Sr-doped polar orthorhombic ZrO2 (Pca2₁) with Sr on 6.25% of cation sites, compensating vacancies on 3.12% of O sites, and the dopants filling adjacent cation planes normal to b in turn, stress-free conditions, Zr30Sr2O62 computational cell, concerted polarization reversal of the whole cell via the tetragonal state; r²SCAN+rVV10 (remark: not checked against measurements; the tetragonal structure is distorted; the reversed state isn't stable); barrier to reach the tetragonal phase: 37.3 meV per formula unit